Computed values

PtPdFe6 in P4/mmm by MACE-MPA-0 (machine-learned potential) -> Fe3Pt–Fe3Pd mixing energy (Pm-3m endmembers as reference) 1.584 meV per atom